Relaxed structures from a DFT study of these cases:
- the sublimation Na3(C7H18NSi)3(s) → Na3(C7H18NSi)3(g) (C7H18NSi has SMILES CC(C)(C)[N-][Si](C)(C)C); molecular crystal, an ordered model of a disordered crystal
- the sublimation 1/3 Na3(C7H18NSi)3(s) → NaC7H18NSi(g) (C7H18NSi has SMILES CC(C)(C)[N-][Si](C)(C)C); molecular crystal, an ordered model of a disordered crystal
- solid Na3(C7H18NSi)3 (C7H18NSi has SMILES CC(C)(C)[N-][Si](C)(C)C); molecular crystal, an ordered model of a disordered crystal
- gaseous Na3(C7H18NSi)3 (C7H18NSi has SMILES CC(C)(C)[N-][Si](C)(C)C); an ordered model of a disordered crystal
- gaseous NaC7H18NSi, the monomer of Na3(C7H18NSi)3 (C7H18NSi has SMILES CC(C)(C)[N-][Si](C)(C)C); an ordered model of a disordered crystal

They can include metastable forms, forms that only their symmetry keeps from distorting, and reference structures, such as a clean host or a free molecule. Many lattices were held, and may come from another functional.

The crystal (Na3(C7H18NSi)3), relaxed in rev-vdW-DF2 with the lattice free:
{"group": "P-1", "cell": {"a": 8.622, "b": 12.223, "c": 15.371, "alpha": 78.56, "beta": 79.44, "gamma": 87.26}, "sites": [["C", "2i", 0.0116, 0.0808, 0.2617], ["C", "2i", 0.0362, 0.6266, 0.2612], ["C", "2i", 0.0489, 0.1238, 0.0942], ["C", "2i", 0.0677, 0.9254, 0.8194], ["C", "2i", 0.0798, 0.6162, 0.0626], ["C", "2i", 0.0872, 0.0502, 0.8198], ["C", "2i", 0.098, 0.6974, 0.5285], ["C", "2i", 0.1072, 0.4076, 0.1992], ["C", "2i", 0.198, 0.8892, 0.4639], ["C", "2i", 0.2484, 0.765, 0.4849], ["C", "2i", 0.3108, 0.7284, 0.3943], ["C", "2i", 0.3137, 0.2985, 0.8229], ["C", "2i", 0.3285, 0.9038, 0.9846], ["C", "2i", 0.3334, 0.4196, 0.8337], ["C", "2i", 0.3386, 0.3665, 0.5372], ["C", "2i", 0.3438, 0.4157, 0.9335], ["C", "2i", 0.3447, 0.2409, 0.3856], ["C", "2i", 0.3614, 0.1127, 0.5711], ["C", "2i", 0.4896, 0.9982, 0.1998], ["C", "2i", 0.4939, 0.4604, 0.7771], ["C", "2i", 0.4983, 0.247, 0.1346], ["H", "2i", 0.0004, 0.1178, 0.0337], ["H", "2i", 0.0049, 0.7165, 0.487], ["H", "2i", 0.0188, 0.5782, 0.331], ["H", "2i", 0.0221, 0.1683, 0.2684], ["H", "2i", 0.0271, 0.9046, 0.1778], ["H", "2i", 0.029, 0.7, 0.0437], ["H", "2i", 0.0357, 0.2965, 0.7385], ["H", "2i", 0.0504, 0.7167, 0.5956], ["H", "2i", 0.0565, 0.966, 0.6748], ["H", "2i", 0.0635, 0.5656, 0.0128], ["H", "2i", 0.0675, 0.3535, 0.2654], ["H", "2i", 0.0715, 0.2125, 0.0921], ["H", "2i", 0.1098, 0.3569, 0.147], ["H", "2i", 0.1144, 0.9037, 0.4162], ["H", "2i", 0.1218, 0.6065, 0.5357], ["H", "2i", 0.1312, 0.0434, 0.2549], ["H", "2i", 0.1363, 0.0608, 0.8789], ["H", "2i", 0.1389, 0.9175, 0.5259], ["H", "2i", 0.1612, 0.6512, 0.243], ["H", "2i", 0.1639, 0.0797, 0.0906], ["H", "2i", 0.1679, 0.0901, 0.7587], ["H", "2i", 0.205, 0.2614, 0.8658], ["H", "2i", 0.2078, 0.6249, 0.0597], ["H", "2i", 0.2089, 0.3595, 0.5507], ["H", "2i", 0.2162, 0.2304, 0.4071], ["H", "2i", 0.2212, 0.7423, 0.3504], ["H", "2i", 0.231, 0.1138, 0.584], ["H", "2i", 0.2311, 0.4284, 0.1969], ["H", "2i", 0.2315, 0.3877, 0.9777], ["H", "2i", 0.2484, 0.8397, 0.0286], ["H", "2i", 0.2748, 0.9861, 0.9911], ["H", "2i", 0.3015, 0.9422, 0.4338], ["H", "2i", 0.3077, 0.2951, 0.7524], ["H", "2i", 0.3412, 0.6386, 0.4058], ["H", "2i", 0.3624, 0.3186, 0.3346], ["H", "2i", 0.3695, 0.4464, 0.4901], ["H", "2i", 0.3704, 0.4987, 0.9449], ["H", "2i", 0.3766, 0.3693, 0.6014], ["H", "2i", 0.3832, 0.231, 0.1181], ["H", "2i", 0.3863, 0.1706, 0.3515], ["H", "2i", 0.3956, 0.989, 0.1618], ["H", "2i", 0.4014, 0.1031, 0.6363], ["H", "2i", 0.4018, 0.0392, 0.5408], ["H", "2i", 0.4072, 0.5894, 0.1984], ["H", "2i", 0.4137, 0.2453, 0.8423], ["H", "2i", 0.4164, 0.7752, 0.3571], ["H", "2i", 0.431, 0.0134, 0.2667], ["H", "2i", 0.4377, 0.3576, 0.9549], ["H", "2i", 0.4396, 0.8983, 0.0115], ["H", "2i", 0.4474, 0.0825, 0.7895], ["H", "2i", 0.4516, 0.6814, 0.9173], ["H", "2i", 0.473, 0.2739, 0.2001], ["H", "2i", 0.4884, 0.4517, 0.2201], ["H", "2i", 0.4973, 0.5472, 0.2942], ["N", "2i", 0.2076, 0.497, 0.8049], ["N", "2i", 0.2178, 0.8618, 0.8128], ["N", "2i", 0.3618, 0.7469, 0.5479], ["Na", "2i", 0.1925, 0.666, 0.8616], ["Na", "2i", 0.293, 0.5759, 0.6504], ["Na", "2i", 0.3065, 0.8643, 0.6579], ["Si", "2i", 0.0148, 0.4596, 0.8198], ["Si", "2i", 0.3724, 0.8835, 0.863], ["Si", "2i", 0.4388, 0.2441, 0.4871]]}

A free molecule (21 C, 54 H, 3 N, 3 Na and 3 Si atoms), relaxed in rev-vdW-DF2:
84
pbc="F F F"
H 1.776 -2.28 1.895
H -0.008 -2.109 1.946
H 0.863 -2.961 3.246
H -0.048 0.223 4.938
H -0.035 -1.556 5.079
H -1.076 -0.768 3.869
H 3.231 -0.848 3.352
H 2.463 -1.686 4.728
H 2.529 0.091 4.693
H 1.38 1.839 -1.653
H 2.87 2.293 -2.516
H 2.99 1.421 -0.984
H 4.307 -0.48 -1.937
H 4.382 0.49 -3.432
H 3.857 -1.207 -3.5
H 0.68 0.833 -3.921
H 1.625 -0.506 -4.627
H 2.274 1.157 -4.639
H -5.36 0.436 -0.016
H -4.492 0.405 1.54
H -5.435 -1.015 1.01
H -4.455 -0.979 -1.998
H -4.669 -2.408 -0.95
H -3.093 -2.097 -1.716
H -1.888 -2.102 0.559
H -3.474 -2.579 1.211
H -2.621 -1.207 1.929
H 0.729 2.753 0.423
H 1.07 4.104 1.509
H -0.452 3.235 1.676
H 3.959 1.63 3.137
H 3.618 3.289 2.595
H 3.666 1.966 1.416
H 1.595 2.142 5.24
H 0.011 2.661 4.624
H 1.425 3.726 4.46
H 3.107 -4.44 -1.345
H 4.116 -3.009 -1.658
H 3.164 -3.123 -0.161
H -0.799 -3.074 -1.856
H 0.006 -2.989 -0.264
H 0.236 -4.393 -1.313
H 0.801 -2.842 -4.458
H 1.683 -4.277 -3.889
H 2.578 -2.858 -4.468
H -5.384 1.37 -2.104
H -4.122 1.058 -3.317
H -4.561 2.728 -2.896
H -0.674 2.616 -1.346
H -1.786 3.549 -2.353
H -1.242 1.967 -2.912
H -2.852 3.31 0.858
H -3.841 4.056 -0.409
H -4.541 2.8 0.637
C 0.908 -2.101 2.558
C -0.091 -0.715 4.366
C 2.393 -0.804 4.068
C 2.395 1.5 -1.914
C 3.806 -0.286 -2.9
C 1.698 0.425 -4.047
C -4.774 -0.203 0.663
C -3.965 -1.61 -1.243
C -2.834 -1.715 0.969
C 1.044 -0.766 3.317
C 2.345 0.157 -2.668
C -3.513 -0.761 -0.032
C 0.625 3.096 1.466
C 3.35 2.229 2.442
C 1.094 2.674 4.417
C 3.151 -3.342 -1.244
C 0.139 -3.295 -1.314
C 1.69 -3.173 -3.897
C -4.409 1.717 -2.481
C -1.55 2.528 -2.01
C -3.628 3.101 0.1
N 0.938 0.356 2.366
N 1.553 -0.817 -1.892
N -2.559 0.288 -0.445
Na 1.971 -0.353 0.373
Na -1.182 0.737 1.421
Si 1.487 1.943 2.709
Si 1.675 -2.514 -2.116
Na -0.777 -0.426 -1.823
Si -3.061 1.774 -1.142

A free molecule (21 C, 54 H, 3 N, 3 Na and 3 Si atoms), relaxed in rev-vdW-DF2:
84
pbc="F F F"
H 1.87 -2.253 1.857
H 0.083 -2.126 1.94
H 0.998 -2.959 3.221
H -0.98 -0.824 3.895
H 0.043 0.193 4.944
H 0.11 -1.585 5.079
H 2.601 -1.645 4.67
H 2.62 0.133 4.64
H 3.314 -0.785 3.28
H 1.227 1.887 -1.665
H 2.687 2.421 -2.533
H 2.859 1.537 -1.011
H 4.265 -0.277 -2.007
H 4.269 0.707 -3.495
H 3.83 -1.015 -3.57
H 0.546 0.861 -3.928
H 1.555 -0.414 -4.664
H 2.11 1.283 -4.662
H -5.369 0.234 0.084
H -4.476 0.218 1.626
H -5.363 -1.234 1.088
H -4.567 -2.564 -0.901
H -3.021 -2.173 -1.688
H -4.435 -1.113 -1.933
H -1.778 -2.153 0.563
H -3.329 -2.709 1.239
H -2.522 -1.308 1.958
H 0.643 2.768 0.433
H 0.984 4.119 1.519
H -0.512 3.213 1.724
H 3.628 2.037 1.335
H 3.977 1.708 3.047
H 3.58 3.357 2.516
H 1.667 2.148 5.218
H 0.054 2.636 4.652
H 1.44 3.731 4.45
H 3.264 -4.306 -1.453
H 4.195 -2.822 -1.754
H 3.27 -3.008 -0.247
H -0.712 -3.114 -1.882
H 0.112 -3.012 -0.301
H 0.388 -4.394 -1.371
H 0.833 -2.784 -4.507
H 1.789 -4.183 -3.968
H 2.609 -2.719 -4.544
H -2.986 3.203 0.959
H -4.652 2.616 0.757
H -4.03 3.92 -0.281
H -4.206 0.956 -3.233
H -4.729 2.592 -2.776
H -5.465 1.178 -1.999
H -1.351 1.984 -2.835
H -1.999 3.53 -2.289
H -0.826 2.681 -1.276
C 1.009 -2.097 2.535
C 0.013 -0.745 4.371
C 2.492 -0.765 4.015
C 2.255 1.6 -1.936
C 3.741 -0.102 -2.962
C 1.584 0.513 -4.072
C -4.745 -0.388 0.744
C -3.905 -1.731 -1.195
C -2.732 -1.814 0.997
C 1.125 -0.76 3.296
C 2.263 0.264 -2.705
C -3.471 -0.878 0.021
C 0.561 3.101 1.481
C 3.334 2.292 2.369
C 1.13 2.673 4.412
C 3.254 -3.209 -1.334
C 0.243 -3.3 -1.358
C 1.746 -3.081 -3.964
C -3.763 2.968 0.21
C -4.516 1.584 -2.381
C -1.694 2.53 -1.937
N 0.966 0.362 2.353
N 1.532 -0.756 -1.928
N -2.573 0.218 -0.393
Na 1.968 -0.335 0.344
Na -1.182 0.715 1.45
Si 1.487 1.96 2.689
Si 1.727 -2.442 -2.175
Na -0.803 -0.436 -1.81
Si -3.154 1.689 -1.061

A free molecule (7 C, 18 H, 1 N, 1 Na and 1 Si atoms), relaxed in rev-vdW-DF2:
28
pbc="F F F"
H -1.134 -1.159 -1.498
H -0.556 -2.445 -0.407
H -0.03 -2.411 -2.119
H 0.443 0.69 -2.244
H 1.54 -0.546 -2.923
H 2.151 0.657 -1.745
H 3.029 -1.234 -0.316
H 2.396 -2.437 -1.465
H 1.914 -2.523 0.255
H -1.586 1.778 -1.302
H -0.356 2.836 -0.576
H -2.008 2.787 0.098
H -0.016 0.868 3.279
H -1.034 2.234 2.846
H 0.663 2.273 2.371
H -2.099 -1.008 1.916
H -3.05 0.478 1.646
H -2.724 -0.633 0.296
Na 2.082 0.088 2.012
N 0.671 -0.146 0.382
C -0.265 -1.786 -1.24
C 1.289 0.024 -2.012
C 2.138 -1.835 -0.578
C 0.933 -0.903 -0.826
C -1.206 2.173 -0.345
C -0.212 1.603 2.473
C -2.288 -0.187 1.204
Si -0.686 0.762 0.818
